Simulation summary

We ran RPBE on a (0001) slab of Ba7Ta6O21 (R-3m) and found that its RPBE ΔE_ads(*H) is 0.83 eV. When Pt2As3 (R-3c) (slab: large) is calculated with RPBE (remark: −0.15 eV on another face), the RPBE ΔE_ads(*H) is 0.22 eV. We ran RPBE on a (001) slab of Zr2Ge3 (Pmmn) (slab: large) and found that its RPBE ΔE_ads(*H) is 0.06 eV, its E_ads of OH (RPBE) is 0.24 eV and its energy of adsorption of H minus that of OH using the Hammer–Hansen–Nørskov revised PBE (RPBE) functional is -0.17 eV. We ran RPBE on Hg5Se4S (R3m) (remark: relaxed again to a volume 10% larger than its try's) and found that its RPBE ΔE_ads(*H) is -0.01 eV. When the (201) surface of PdPtSe2 (P42/mmc) (slab: large) is calculated with RPBE, the RPBE ΔE_ads(*H) is -0.14 eV, the RPBE ΔE_ads(*S) is 0.07 eV and the RPBE adsorption energy difference E_ads(H) − E_ads(S) is -0.21 eV. When a (0001) slab of Hf3GaC2 (P6_3/mmc) (slab: large) is calculated with RPBE, the RPBE ΔE_ads(*H) is -1.28 eV. When a (01-18) slab of ScHf2ZrC2N2 (R-3m) is calculated with RPBE, the RPBE ΔE_ads(*H) is -0.17 eV. When a (001) slab of BaMgSi (P4/nmm) (slab: large) is calculated with RPBE, the RPBE ΔE_ads(*H) is 0.31 eV, the E_ads of CO (RPBE) is -0.38 eV and the energy of adsorption of H minus that of CO using the Hammer–Hansen–Nørskov revised PBE (RPBE) functional is 0.69 eV. When a (0001) slab of CsPd6S2 (P-3) is calculated with RPBE, the RPBE ΔE_ads(*H) is -0.03 eV. We ran RPBE on a (001) slab of Ni4Cd2Ga3 (I4/mmm) (slab: large) and found that its RPBE ΔE_ads(*H) is 0.46 eV. When a (001) slab of W3AlSi (P4/nmm) (slab: large) is calculated with RPBE, the RPBE ΔE_ads(*H) is -0.05 eV. When a (0001) slab of FeCo7Cu2Te2 (P-3m1) (slab: large) is calculated with RPBE, the RPBE ΔE_ads(*H) is 0.86 eV, the E_ads of CO (RPBE) is 0.14 eV and the energy of adsorption of H minus that of CO using the Hammer–Hansen–Nørskov revised PBE (RPBE) functional is 0.72 eV. We ran RPBE on a (001) slab of Zr2SbO3 (P4/nmm) (slab: large) and found that its RPBE ΔE_ads(*H) is 0.16 eV. When a (110) slab of ScMgPt2 (Fm-3m) is calculated with RPBE, the RPBE ΔE_ads(*H) is -0.28 eV, the E_ads of CO (RPBE) is -0.87 eV and the energy of adsorption of H minus that of CO using the Hammer–Hansen–Nørskov revised PBE (RPBE) functional is 0.58 eV. When a (001) slab of Pd3PbSnGe (Pnma) (slab: large) is calculated with RPBE, the RPBE ΔE_ads(*H) is 0.15 eV, the E_ads of CO (RPBE) is -0.70 eV and the energy of adsorption of H minus that of CO using the Hammer–Hansen–Nørskov revised PBE (RPBE) functional is 0.86 eV. When a (102) slab of Mg2SnGeAs4 (I-42m) is calculated with RPBE (remark: relaxed again to a volume 11% larger than its try's), the RPBE ΔE_ads(*H) is 0.05 eV.